compound & space group & case & theory & (+3/+2) triple donor level above the valence band [eV] & (+3/+2) triple donor level below the conduction band [eV] & (+2/+1) double donor level above the valence band [eV] & (+2/+1) double donor level below the conduction band [eV] & (+1/0) donor level above the valence band [eV] & (+1/0) donor level below the conduction band [eV] \\
\hline
Mg2SnGeP4 & I-4 & P-site vacancy & DD-RSH-CAM & 0.15 & 2.26 & 0.16 & 2.25 & 1.06 & 1.35 \\